Calculated properties

| formula | theory | remark | reaction enthalpy ΔH$_{r}$ at T = 298 K [kJ/mol] |
|---|---|---|---|
| the gas-phase reaction SbH2(OH) → SbH + H2O | CCSD(T)//PBE0-D3(BJ) | not checked against measurements | 78.8 |